Simulation summary

Formula; Space group; Case; Method; Shortest interatomic distance to Ar in the bulk crystal [angstrom]; Löwdin partial charge of Ar in bulk material [e]
W; Im-3m, cubic; Ar_W at a ⟨100⟩-type edge dislocation, ⟨100⟩(011) slip system, dislocation line along ⟨011⟩, one defect every 8.9 Å along the dislocation; PBEsol; 2.73; 0.47